According to r2SCAN, TbNiSi3 [Cmmm] has a calculated density of 6.16 g/cc, an energy above the convex hull of competing phases of -11 meV/atom and an electronic DOS g(E_F) of 0.24 per eV per atom.
According to r2SCAN, LaP2Pd2 [I4/mmm] has a ΔE_f of -1.09 eV per atom.
At the G0W0 from r2SCAN level, tin tungstate [P21/c] (gap: G0W0) shows a theoretical E_g^dir (G0W0, no excitonic effects) of 3.69 eV.
According to r2SCAN, from the Fermi surface, CuGaTa [Cmcm] has a mean plasma frequency of 2.55 eV.
At the rev-vdW-DF2 level, Pt2Te3 [R-3m] shows a ΔE_f of -0.37 eV per atom.
At the linear response in PBEsol level, SiTcV6 [Pm-3] shows an electron-phonon coupling strength of 0.46.
At the r2SCAN+rVV10 level, KLiSe [P4/nmm] shows a lowest optical phonon frequency of 93 cm-1, a highest Γ-point phonon frequency including LO–TO splitting of 394 cm-1 and a total hyperbolic bandwidth of 99 cm-1.
According to r2SCAN, BHg3O3 [R-3c] has a cell volume per atom of 19.3 Å3/atom.